At the DFT (r2SCAN) level, Ti2Pt8Ge (Immm) shows a magnitude of C_Q(Ge) of 51.6 MHz and a maximum germanium nuclear quadrupole resonance (NQR) frequency of 8.45 MHz.

At the r2SCAN+rVV10 level, Ba4PdN (C2/m) shows a Bader partial charge averaged over Ba sites of 0.84 e, a Bader partial charge averaged over Pd sites of -1.53 e and a Bader partial charge averaged over N sites of -1.84 e.